DFT results

AlCo₅Mg₂B₂ (P4/mbm, tetragonal) / r2SCAN / density of states at the Fermi energy 0.40 per eV per atom